First-principles data

## β-LiVO5As
r2SCAN+U results
mean Bader charge on lithium atoms: 0.91 e
mean Bader charge on vanadium atoms: 2.21 e
mean Bader charge on arsenic atoms: 2.89 e
mean Bader charge on oxygen atoms: -1.20 e

## PbAgCe [P63mc, No. 186]
r2SCAN results
mean Bader charge on cerium atoms: 1.44 e
mean Bader charge on silver atoms: -0.62 e
mean Bader charge on lead atoms: -0.82 e